Calculated properties

crystal	symmetry	system	theory	remark	D(E) averaged from about 0.4 eV below to about 0.4 eV above E_F [states/eV per atom]
WRu4Al3	#139	Cd-on-Al substitution (Cd_Al) (site 1 of 2), 1/12 substitution	r2SCAN	-	0.398
Hf2Ge	#189	Ti-on-Hf substitution (Ti_Hf) (11-fold site), 1/18 substitution	HSE06	-	0.356
CaYPt2	#225	Ir-on-Pt substitution (Ir_Pt), 1/16 substitution	r2SCAN+SOC	-	0.412
HfWSi	#62	Re-on-W substitution (Re_W), 1/8 substitution	HSE03	-	0.370
SrLaAuIn	#216	Ba-on-La substitution (Ba_La), 1/8 substitution	HSE12s	-	0.596
AuIn2	P31m	-	TM	-	0.414
ordered Mg7In0.5Ga0.5	#123	-	r2SCAN+SOC	doubtful	0.347
ordered PdSe0.75S1.25	#156	-	rev-vdW-DF2	-	0.354